Computed values

Na2ZrTeO6 (space group R-3), (11-20) surface, 8.3 Å film
functional: HSE
ionization potential: 7.51 eV

HfAuIn (space group P-6m2), (11-20) surface plane, 4.7-Å-thick slab
functional: GGA-PBEsol
remark: doubtful
DOS within ~0.2 eV of E_F: 1.057 states/eV per atom

ZrMo4 (space group I4/m), (100) surface plane, 14.3-Å-thick slab
functional: r2SCAN+rVV10
calculated band gap: 0.00 eV

TaSiC2 (space group Cm)
functional: GGA-PBEsol
remark: doubtful: it relaxed to a cell whose proportions differ from the given one's by over 8%
DOS within ~0.4 eV of E_F: 0.315 states/eV per atom